DFT results

[r2SCAN+rVV10] bare (110) face of tungsten, reaction HfCp(NMe2)3 → C11H22HfN3* + H* (by C-H scission; HfCp(NMe2)3 = (cyclopentadienyl)tris(dimethylamido)hafnium) at a full inhibitor layer of iodoethane (bound by EtI → C2H4* + I* + ½ H2; 2.7 per nm²), A = 1.48 nm² per cell (remark: not checked against measurements; a product has no bond to the surface, and might desorb; the inhibitors move aside, over an unknown barrier): reaction energy to the adsorbed products, relative to the separated reactants = -0.35 eV
[optB88-vdW//rev-vdW-DF2] formation of MoF* and NH2* from Mo(NH2)F* on the Mo/N-terminated (001) facet of β-phase Mo2N (remark: this method puts whole depositions too far uphill): energy change of the surface reaction, each species adsorbed on its own = 0.57 eV
[HSE06-D3(BJ)//r2SCAN+rVV10] β-Si3N4(0001) with surface group densities of 6.0 nm⁻² (OH) and 6.0 nm⁻² (NH), reaction O-H* + Mo(cht)(CO)3 → O-Mo(CO)3(cht·H)* (Mo(cht)(CO)3 = tricarbonyl(cycloheptatriene)molybdenum), A = 1.50 nm² per cell (remark: not checked against measurements; the slab has a lower form): reaction energy to the adsorbed products, relative to the separated reactants = -0.53 eV
[RPBE//rev-vdW-DF2] SiCl3* dissociation to SiCl2* + Cl* on the CoSi(100) surface exposing both Co and Si (remark: not checked against measurements): energy change of the surface reaction, each species adsorbed on its own = 0.22 eV
[r2SCAN+rVV10] a-SiO2 slab with 4.1 surface OH per nm², reaction [C4H7O2]* + HfCp(NMe2)3 → NMe2* + [C4H7O2]Hf(C5H5)(NMe2)2 (HfCp(NMe2)3 = (cyclopentadienyl)tris(dimethylamido)hafnium) at a full inhibitor layer of butanoic acid (bound by nPrCOOH + OH* → C4H7O2* + H2O; 3.4 per nm²), less one molecule per cell,, A = 1.45 nm² per cell (remark: not checked against measurements; one patch of a glass that a learned potential made; the by-product is still bonded; the slab has a lower form): energy of the byproduct-bound intermediate relative to the separated reactants = 0.10 eV
[RPBE//rev-vdW-DF2] bond scission in Zr(CH2)(CH3)* to give Zr(CH3)* and CH2* on ZrSi2(021) with Si termination (axis convention c < a < b) (remark: this method puts whole depositions too far uphill): energy change of the surface reaction, each species adsorbed on its own = 0.20 eV
[r2SCAN+rVV10//rev-vdW-DF2] Al(C2H5)(CH3O)* → Al(C2H5)* + CH3O* on Al-terminated Al3Ta(110) (remark: this method puts whole depositions too far uphill): energy change of the surface reaction, each species adsorbed on its own = 0.69 eV
[rev-vdW-DF2] the reaction CH2CHCH* → CHCHCH* + H* on Si-terminated TaSi2(10-12) (remark: not checked against measurements): energy change of the surface reaction, each species adsorbed on its own = -0.40 eV
[rev-vdW-DF2] surface reaction CH3NHCH_ads → CH3NHC_ads + H_ads on single-crystal Ir(111) (remark: not checked against measurements): energy change of the surface reaction, each species adsorbed on its own = -0.24 eV
[rev-vdW-DF2] SiFN(CH3)2* → N(CH3)2* + SiF* on Si-terminated Mo3Si(110) (remark: not checked against measurements): energy change of the surface reaction, each species adsorbed on its own = 0.38 eV
[RPBE//rev-vdW-DF2] reaction Co(tmeda)* → Co(CH3N(CH3)CH2CHN(CH3)CH3)* + H* on Co(0001), tmeda: tetramethylethylenediamine (remark: this method puts whole depositions too far uphill): energy change of the surface reaction, each species adsorbed on its own = 1.03 eV
[RPBE//rev-vdW-DF2] CH2C* → CH2* + C* on Si-terminated PtSi(011) (b < a < c setting) (remark: not checked against measurements; the surface itself rearranges): energy change of the surface reaction, each species adsorbed on its own = 1.49 eV